wurtzite GaN in P63mc, In on Ga's site next to a vacancy of N, charge 0, spin 1/2, about Cs symmetry, nucleus: Ga with 4 N at 1.93 to 1.95 Å, 3.14 Å from the atom with the most spin / HSE (remark: the isotropic part lacks core polarization) / ⁶⁹Ga principal hyperfine coupling constant (smallest in magnitude): 67.2 MHz / intermediate-magnitude principal value of the ⁶⁹Ga hyperfine tensor: 67.4 MHz / ⁶⁹Ga principal hyperfine coupling constant (largest in magnitude): 82.1 MHz
β-Ga2O3 in C2/m, In on Ga's site next to a vacancy of Ga, charge -2, spin 1/2, on the Ga site with 4 O at a mean 1.84 Å and the Ga site with 6 O at a mean 2.00 Å, about Cs symmetry, nucleus: Ga with 6 O at 1.93 to 2.06 Å, part of the defect, 3.59 Å from the atom with the most spin / HSE (remark: the isotropic part lacks core polarization) / ⁶⁹Ga principal hyperfine coupling constant (smallest in magnitude): -0.45 MHz / intermediate-magnitude principal value of the ⁶⁹Ga hyperfine tensor: -1.66 MHz / ⁶⁹Ga principal hyperfine coupling constant (largest in magnitude): -1.73 MHz